Computed values

Mg2LiInSe4 in Cm by PBEsol => volume 26.0 Å³ per atom
magnesium zinc oxide Mg2ZnO3 in #71, at 4 GPa by rigid-ion Morse (force field) => volume 9.2 Å³ per atom
BrCl3PdTl2 in #38, -1.6% uniaxial strain along [001] by PBEsol => strain energy per atom 0.426 meV/atom, uniaxial stress σ (positive in tension) -0.280 GPa
AgInS2O8 in C2/m by mBEEF => volume 14.5 Å³ per atom